rev-vdW-DF2//r²SCAN+rVV10 predicts that the reaction BH3(g) → BH2* + H* (dissociative adsorption) at the two atoms of one dimer (bare Si and bare Si) on clean Si(001)-2×1 at an in-plane strain of −3.0% (2.22 nm² surface cell) (remark: r2SCAN+rVV10 missed its lab check on barriers) has an E_a from the adsorbed state of 0.07 eV, a transition-state energy relative to the separated reactants of -1.82 eV and an activation energy of the reverse reaction of 0.04 eV.
PBE0-D3(BJ)//ωB97X-D3(BJ) predicts that the gas-phase dissociative ionization e⁻ + Nb(O)Me → NbMe + O⁺ + 2 e⁻ (remark: not checked against measurements) has a thermodynamic threshold energy at 0 K of 21.18 eV.
hybrid DFT (HSE06) predicts that oxygen vacancy in amorphous indium–zinc oxide (In:Zn atomic ratio 1:5) (simulation cell of 150 atoms, sample ID 3, Fermi level at the conduction band bottom, energies vs. ½O2) (remark: a learned potential made the glass; not checked against measurements; corrected for the glass's own relaxation) has a min. E_f over sites (charge state +2) of 1.89 eV.
r²SCAN ΔSCF on r²SCAN+rVV10 geometries gives a surface O atom (bonded to H and 3 Ti; donating an H bond to Br; level with the adsorbate-free surface's top heavy atom) beside reacted HBr (split into Br (with no bond to the surface) and H (on O)) on (111) surface of TiN with a full oxygen overlayer where the next nitrogen layer would lie and hydrogen on every third oxygen atom (coverage = 1.08/nm2) (remark: its lab check passed, but had no case like this; an idealized termination; other products may be lower) an O 1s core-level binding energy relative to E_F (calibrated against one experimental peak) of 531.48 eV.
ωB97M-V/SMD//B3LYP-D4 gives the aqueous cleavage of the Si-Si bond of SiH(SiH3)2-SiH3 (a cluster model of silicon) by NH3 (3 further explicit waters, etchant at 1 mol/L, direct path with no adduct) (remark: this method missed its lab check) a ΔE‡_elec(gas) contribution to ΔG‡ (25 °C) of 139.3 kJ/mol, a continuum solvation component of the Gibbs free energy barrier at 25 °C of -24.9 kJ/mol, a zero-point energy contribution to the Gibbs free energy of activation at 25 °C of -11.5 kJ/mol, a ΔH_therm contribution to ΔG‡(25 °C) of 2.6 kJ/mol and a -TΔS term in the Gibbs free energy barrier at 25 °C of 44.8 kJ/mol.
r²SCAN-D4//ωB97X-D3(BJ) gives the gas-phase dissociative electron attachment e⁻ + Hf(MeCp)Me(OMe) → HfMe(OMe) + MeCp⁻ (remark: not checked against measurements) a thermodynamic threshold energy at 0 K of 3.14 eV.
DFT-PBEsol predicts that Ar hopping between interstitial positions in diamond (C) (path: the lowest for long-range travel, charge 0) has a diffusion barrier of 2.59 eV.
optB88-vdW//rev-vdW-DF2 gives the reaction Co(CH3CH(CH3)NCHCHNC(CH3)CH3)* → Co* + CH3CH(CH3)NCHCHNC(CH3)CH3* on Al/Co-terminated CoAl(110) (remark: this method puts whole depositions too far uphill; the program warned about an electronic state) a reaction energy relative to isolated adsorbed species, without coadsorbate interactions of -0.23 eV.
TASK on r²SCAN geometries gives crystalline SiGe (F-43m) containing 6.25 Ga_Ge impurities per hundred Ge sites (1.5×10²¹ cm⁻³) (ordered alloy, neutral dopants in a periodic supercell, undoped r2SCAN lattice parameters, without SOC) (remark: not checked against measurements) a doping-induced valence band edge shift (aligned at the host cores) of 0.199 eV, a spectral weight P_Km(k) of the valence band edge state of 96 %, a VBM weight on Ga of 6.0 %, a doping-induced conduction band edge shift (aligned at the host cores) of 0.113 eV, a CBM spectral weight of 99 % and a percentage contribution of gallium to the conduction band minimum (CBM) of 2.3 %.
r²SCAN+rVV10//rev-vdW-DF2 predicts that surface decomposition of SiHI* to SiI* + H* on the Si termination of CoSi2(111) (remark: the same calculation in rev-vdW-DF2 missed its lab check) has an E_a from the adsorbed reactant of 0.85 eV.
HISS predicts that a threefold-coordinated N with a dangling bond (bonded to two Al and one Ga) near Si3N4/Al0.25Ga0.75N interfaces on polar Al0.25Ga0.75N faces (0.8 Å into the Al0.25Ga0.75N from interface 2, the N face, (000-1), of Al0.25Ga0.75N against Si3N4, total charge 0, reaction: N-H + H′2 → N-H′ + HH′) (remark: one path at one site in one model; an end point may not be fully relaxed; not checked against measurements) has an E_rel of the initial state (ref. charge-neutral passivated site alone and free H2) of 0.33 eV.
rev-vdW-DF2 predicts that CH3CCHCCH on (010)-oriented ScSi with a mixed Sc/Si terminating layer (crystal axes chosen so that c < a < b) (remark: this method missed its lab check) has a formation energy referenced to gas-phase CH4 and H2 of 5.22 eV.
r²SCAN-D4//ωB97X-D3(BJ) gives the gas-phase dissociative electron attachment e⁻ + PbH3 → PbH2⁻ + H (remark: not checked against measurements) a thermodynamic threshold energy at 0 K of 0.28 eV.
r²SCAN+rVV10 predicts that the reaction [C5H7O2]* + Ru(tmm)(CO)3 → [C5H7O2]Ru(tmm)(CO)2* + CO (Ru(tmm)(CO)3 = tricarbonyl(trimethylenemethane)ruthenium) at a full inhibitor layer of acetylacetone (enol) (bound by Hacac → C5H7O2* + ½ H2; 2.5 per nm²) on bare ruthenium(0001) (1.57 nm² supercell) has a d_TS(Ru–O), reacting atoms of 2.86 Å and a d_TS(Ru–C), reacting atoms of 2.87 Å.
DFT (r2SCAN) gives interstitial C in tetragonal Hf2Si (I4/mcm, no. 140) (remark: not checked against measurements) a relative formation energy of C (most stable site = 0) under extreme Hf-rich conditions, at which a native defect forms at no energy cost of 1.96 eV, a relative formation energy of C (most stable site = 0) under extreme Si-rich conditions, at which a native defect forms at no energy cost of 0.00 eV and a defect formation energy relative to the lowest-energy C site, with chemical potentials halfway between their extremes of 0.00 eV.
LAK on r²SCAN geometries gives an In atom (bonded to 5 O at 2.10 to 2.20 Å) in amorphous oxide with a metal composition of In:Ga:Zn = 4:2:3 (quenched, defect-free, sample ID 3) (remark: such values missed their lab check, which had only other elements; a learned potential made the glass) a ¹¹⁵In NQCC (C_Q) of 188 MHz.
ωB97X-D3(BJ) gives gaseous GaH2(OH)⁻ (doublet, anion of: dihydrido(hydroxo)gallium) a maximum spin population from Hirshfeld analysis on one lone hydrogen atom attached to the central gallium atom of 0.07 and a Hirshfeld spin population on the hydroxo ligand of 0.08.
rev-vdW-DF2 gives the band of the Al-N stretch of NH bonded to Al and N (mixed with the skeletal bend at NH2 bonded to Al and N; one mode per cell) at the reacting site after the step N2H4(g) → N2H3* + H* (at two bonded surface atoms (bare Al and bare N)) on clean AlN(10-10) (cell area 1.2 nm²) (remark: not checked against measurements; the product may have lower forms) an infrared band strength per cell for out-of-plane polarisation of 4.1 km/mol.
PBE0-D3(BJ)//ωB97X-D3(BJ) predicts that the gas-phase DEA reaction POF + e⁻ → PO + F⁻ (remark: not checked against measurements) has a thermodynamic threshold energy at 0 K of 2.26 eV.
r²SCAN molecular dynamics predicts that one impact of a neutral 15 eV He atom on bare W(100) slab (target at 0 K, bombarded at normal incidence, line of incidence 0.55 Å from W in the surface plane and 1.49 Å from W 1.5 Å beneath it, depth zero at the highest host atom, negative on the vacuum side) (remark: one trajectory, not a mean) has a projectile KE after 14.3 fs of 12.42 eV, a projectile KE after 17 fs of 13.19 eV, a projectile KE after 22 fs of 13.95 eV, a projectile KE after 27 fs of 14.14 eV, a projectile KE after 29.5 fs of 14.18 eV and a projectile KE after 34.5 fs of 14.22 eV.
DD-PBE0 on r²SCAN+rVV10 geometries gives rutile TiO2 with 1 Ti replaced by Zn and 2 O by F in a supercell of 8 formula units (lowest-energy configuration in the search, zero-stress geometry, symmetry C2/m) (remark: not checked against measurements) a calculated E_gap of 3.56 eV.
PBEsol at r²SCAN's lattice predicts that C on Si's site next to interstitial H in β-Si3N4 (P63/m) (charge -3, C1 symmetry, local vibrational mode: the 3rd highest of 3 found about its light atoms, a bend or wag of H across its bond to C) (remark: further local modes may be missing) has a harmonic vibrational frequency of 1205 cm^-1.
scalar-relativistic r²SCAN gives the Fe–As pair (neutral atoms, isolated) (sign convention: + for a positive As end, state: lowest found) an electric dipole moment at an internuclear distance of 1.2 Å of 0.75 D, an electric dipole moment at an internuclear distance of 1.3 Å of 0.30 D, an electric dipole moment at an internuclear distance of 1.4 Å of -0.27 D, an electric dipole moment at an internuclear distance of 1.5 Å of -0.71 D, an electric dipole moment at an internuclear distance of 1.6 Å of -1.07 D and an electric dipole moment at an internuclear distance of 1.8 Å of -2.77 D.
DFT (r2SCAN) gives a Ga atom (with a share of the trapped electrons; neighbours O at 1.87, 1.89 and 1.96 Å; nearest metal In at 2.63 Å; 1.69 Å from the defect) at an O vacancy (charge 0; the missing O was bonded to 2 In and 1 Ga; nearest metals Ga at 1.7 Å, In at 1.9 Å, In at 2.7 Å, In at 3.5 Å and In at 3.6 Å) in amorphous InGaZnO4 (remark: such values missed their lab check; a learned potential made the glass) a ⁷¹Ga quadrupolar coupling constant C_Q of 18.6 MHz and an asymmetry η_Q of the quadrupole coupling tensor of 0.29.
ωB97X-D3(BJ) gives the gas-phase addition of SiH2Cl2 to WO2Cl2 to form WO(SiH2ClO)Cl3 a Δ_rS(298 K, 1 bar) of -168.9 J/(mol K) and a reaction zero-point energy change ΔE_ZPE of 4.8 kJ/mol.
DFT (r2SCAN) predicts that the Σ33 (714)[11-2] symmetric tilt grain boundary in bcc Ta (remark: may depend on the cell's size) has a site-to-nucleus distance of the largest interstitial site of 2.03 Å.
r²SCAN+rVV10 gives a free-standing (-111) film of 3 cation layers cut from monoclinic (P21/c) Hf0.5Zr0.5O2 (Hf and Zr in alternate planes, bare) (remark: not checked against measurements) a distance between cation planes 1 and 2, counting inward from the surface (average of top and bottom faces) of 3.165 Å.
PBE0-D3(BJ)//ωB97X-D3(BJ) predicts that the gas-phase ion-pair formation e⁻ + HfCl3(OiPr) → HfCl2(OiPr)⁺ + Cl⁻ + e⁻ (remark: not checked against measurements) has a thermodynamic threshold energy at 0 K of 8.68 eV.
r²SCAN+rVV10 predicts that a C atom (bonded to H, 2 C and Ru; one of 9 alike) of intact adsorbed RuCp2 on Ir(111) with a quarter monolayer of O adsorbed at fcc hollows in a (2×2) pattern (coverage = 0.98/nm2) (remark: partly dissociated, with a bond stretched by over 18%) has a length of the C–H bond of 1.08 Å, a shortest C–C bond of 1.42 Å, a longest C–C bond of 1.43 Å, a length of the C–Ru bond of 2.21 Å and a z − z(top heavy atom of the adsorbate-free surface) of 3.6 Å.
optB88-vdW//rev-vdW-DF2 predicts that Mo((CH3)3CN)(N(CH3)2) adsorbed on Mo(110) (remark: the same calculation in rev-vdW-DF2 missed its lab check) has a formation energy referenced to solid Mo and gas-phase CH4, NH3 and H2 of 2.34 eV.
DFT (r2SCAN) predicts that a Ga atom (bonded to 5 O at 1.89 to 2.03 Å) in amorphous oxide with a metal composition of In:Ga:Zn = 1:3:2 (quenched, defect-free, sample ID 1) (remark: such values missed their lab check; a learned potential made the glass; the sign means little, as η is near 1) has a ⁷¹Ga quadrupolar coupling constant C_Q of 13.8 MHz and an asymmetry η_Q of the quadrupole coupling tensor of 0.98.
scalar-relativistic CCSD(T) predicts that the Rb–Te pair (neutral atoms, isolated) (lowest state found, referenced to the free atoms) (remark: not checked against measurements) has an interatomic potential energy U(r) at r = 0.9 Å of 374.9 eV, an interatomic potential energy U(r) at r = 1 Å of 246.4 eV, an interatomic potential energy U(r) at r = 1.1 Å of 167.6 eV, an interatomic potential energy U(r) at r = 1.2 Å of 116.2 eV, an interatomic potential energy U(r) at r = 1.3 Å of 80.84 eV and an interatomic potential energy U(r) at r = 1.4 Å of 56.31 eV.